{"formula": "a-Si3N4 surface model with 4.3 NH2 sites and 4.3 NH sites per nm²", "case": "etch step (*N)3SiF + HCl(g) → (*N)2SiClF + *NH (HCl breaking the Si-N back bond), fourfold-coordinated Si, initially 1.60 Å from F and 1.73/1.76/1.78 Å from its N neighbors, 1.73 Å bond dissociates, 1.16 nm² simulation cell", "xc": "transition-state theory on HSE06-D3(BJ)//r2SCAN+rVV10", "remark": "r2SCAN+rVV10 missed its lab check on barriers; a higher saddle may lie on the way; a lower path may exist; its edge-sharing tetrahedra may be unusually reactive; one patch of a glass that a learned potential made; one site of one small amorphous model; the surface is metastable, as it has a lower form", "log10 of the rate of crossing the barrier in s⁻¹ (from the gas at 1 Torr, per free site, 250 °C)": -4.5, "log10 of the rate of crossing the barrier in s⁻¹ (from the gas at 1 Torr, per free site, 600 °C)": -1.9}
{"formula": "α-cristobalite SiO2(101) with single silanols (one OH per surface Si) at 4.9 per nm²", "case": "reaction O-Mn(C5H5)* + HCOOH → O-Mn(O2CH)* + CpH (co-reactant's ligand exchange; following O-H* + MnCp2 → O-Mn(C5H5)* + CpH; the grafted Mn is bonded to one O and one OH of the surface), surface cell area 1.63 nm²", "xc": "transition-state theory on ωB97M-V//r2SCAN+rVV10", "remark": "r2SCAN+rVV10 missed its lab check on barriers; the reference surface isn't in its lowest form; the reference surface relaxed to a lower form; the surface rearranged as it relaxed", "log10 of the rate of crossing the barrier in s⁻¹ (from the gas at 1 Torr, per free site, 300 °C)": 4.4, "log10 of the rate of crossing the barrier in s⁻¹ (from the gas at 1 Torr, per free site, 400 °C)": 3.9, "log10 of the rate constant of crossing the barrier in s⁻¹ (from the adsorbed state, 100 °C)": 6.1, "log10 of the rate constant of crossing the barrier in s⁻¹ (from the adsorbed state, 200 °C)": 7.6, "log10 of the rate constant of crossing the barrier in s⁻¹ (from the adsorbed state, 300 °C)": 8.5, "log10 of the rate constant of crossing the barrier in s⁻¹ (from the adsorbed state, 400 °C)": 9.2}
{"formula": "H-covered Ge(111)", "case": "reaction GeH3SiH3(g) + H* → GeH3* + SiH4(g) (exchange with a surface group; the molecule's Ge atom gives one of its own H atoms to the leaving group, and takes the surface's) at a surface Ge atom, 1.25 nm² cell", "xc": "transition-state theory on r2SCAN+rVV10", "remark": "not checked against measurements", "log10 of the rate of crossing the barrier in s⁻¹ (from the gas at 1 Torr, per free site, 300 °C)": -8.3, "log10 of the rate of crossing the barrier in s⁻¹ (from the gas at 1 Torr, per free site, 400 °C)": -6.6, "log10 of the rate of crossing the barrier in s⁻¹ (from the gas at 1 Torr, per free site, 500 °C)": -5.3, "log10 of the rate constant of crossing the barrier in s⁻¹ (from the adsorbed state, 300 °C)": 0.7, "log10 of the rate constant of crossing the barrier in s⁻¹ (from the adsorbed state, 400 °C)": 2.5}
{"formula": "bare β-Ga2O3(010)", "case": "etch step *Ga + *OH + HF(g) → *Ga-F + H2O(g) (HF turning OH into H2O; once the site has reacted with 1 HF), 1.37 nm² cell", "xc": "transition-state theory on r2SCAN+rVV10", "remark": "not checked against measurements; the products lie above the transition state; the surface is metastable, as it has a lower form", "log10 of the rate of crossing the barrier in s⁻¹ (from the gas at 1 Torr, per free site, 600 °C)": 4.7}
{"formula": "clean (10-10) surface of InN", "case": "reaction NH2N(CH3)2(g) → NH2* + N(CH3)2* (dissociative adsorption; NH2 goes to the In atom and N(CH3)2 to the N atom) at two bonded surface atoms (bare In and bare N), surface cell area 1.61 nm²", "xc": "transition-state theory on rev-vdW-DF2//r2SCAN+rVV10", "remark": "r2SCAN+rVV10 missed its lab check on barriers; a carrier lies partly on the slab's underside; a higher saddle may lie on the way", "log10 of the rate of crossing the barrier in s⁻¹ (from the gas at 1 Torr, per free site, 400 °C)": -2.8, "log10 of the rate of crossing the barrier in s⁻¹ (from the gas at 1 Torr, per free site, 550 °C)": -2.2, "log10 of the rate of crossing the barrier in s⁻¹ (from the gas at 1 Torr, per free site, 700 °C)": -1.8, "log10 of the rate constant of crossing the barrier in s⁻¹ (from the adsorbed state, 400 °C)": -2.7, "log10 of the rate constant of crossing the barrier in s⁻¹ (from the adsorbed state, 550 °C)": 0.2, "log10 of the rate constant of crossing the barrier in s⁻¹ (from the adsorbed state, 700 °C)": 2.2}
{"formula": "Si(111) whose top-layer Si atoms each carry one F", "case": "etch step (*Si)3Si• + PF5(g) → (*Si)3SiF + PF4(g) (the dangling bond taking F from PF5), surface unit cell of 1.15 nm²", "xc": "transition-state theory on HSE06-D3(BJ)//r2SCAN+rVV10", "remark": "this method missed its lab check on barriers; a structure isn't fully relaxed; semilocal DFT tends to lower or remove radicals' barriers", "log10 of the rate of crossing the barrier in s⁻¹ (from the gas at 1 Torr, per free site, 25 °C)": -13.0, "log10 of the rate of crossing the barrier in s⁻¹ (from the gas at 1 Torr, per free site, 250 °C)": -6.8, "log10 of the rate of crossing the barrier in s⁻¹ (from the gas at 1 Torr, per free site, 600 °C)": -3.3}